Calculated properties

Formula & System & Method & Remark & Result \\
\hline
Al diffusion along the coincidence interface of Cu(111) with bcc Ta(110) & near-coincidence match 14:10, rotated through 10.2°, Ta layer strained in plane by 3.1% and -2.7% & r²SCAN & this method missed its lab check; an idealized interface; may depend on the cell's width & Al_Cu–V_Cu pair migration barrier along [$\bar{1}$01] 1.19 eV; Al_Cu–V_Cu pair migration barrier along [1$\bar{2}$1] 1.19 eV \\
Al diffusion along the Σ13 (431)[-111] symmetric tilt grain boundary in fcc Cu & - & RPBE & the same calculation in r2SCAN missed its lab check & Al_Cu–V_Cu pair migration barrier along [$\bar{1}$11] 1.06 eV; Al_Cu–V_Cu pair migration barrier along [2$\bar{5}$7] 1.14 eV \\